Simulation summary

PBE run on cobalt silicide Co2Si (Fm-3m, no. 225), spins ferromagnetic finished: net magnetization = 0.17 μ_B/atom
PBEsol run on MnMoCN (P-6m2, no. 187) finished: net magnetization = 0.42 μ_B/atom